First-principles data

## (001)-oriented rutile MoO2 surface in P42/mnm, #136, 7.9 Å thick
RPBE results
remark: doubtful: it includes the strain energy of another functional's geometry
surface energy: 0.95 J/m²

## MgAl intermetallic in R-3m, #166, (11-20)-oriented surface, 9.2 Å thick
PBE results
surface energy: 0.70 J/m²

## (11-20)-oriented AsSe3Tl3 surface in R3m, #160, 9.8 Å thick
PET-MAD-S 1.6 (machine-learned potential) results
surface energy: 0.24 J/m²

## MgZn2Te3 (magnesium zinc telluride) in P3m1, #156, (11-20)-oriented surface, 8.7 Å thick
PBE results
remark: doubtful: it includes the strain energy of another functional's geometry
surface energy: 0.29 J/m²

## (110)-oriented rutile O2Ti surface in P42/mnm, #136, 6.5 Å thick
SevenNet-l3i5+D3(BJ) (machine-learned potential) results
surface energy: 0.66 J/m²
expt.: O2Ti (rutile, P42/mnm): mean surface energy = 2.2 J/m² (surface enthalpy)

## Pd4Au3Ag2In3 intermetallic in Imm2, #44, (010)-oriented surface, 12.6 Å thick
r2SCAN results
remark: doubtful: it includes the strain energy of another functional's geometry
surface energy: 1.12 J/m²

## (111)-oriented L12 AuCu3 surface in Pm-3m, #221, 4.4 Å thick
PBE results
surface energy: 1.06 J/m²

## (0001)-oriented ε-Fe surface, 9.6 Å thick
EAM (force field) results
surface energy: 2.27 J/m²
expt.: Fe (phase not stated): mean surface energy = 1.95 J/m² (solid-vapor surface)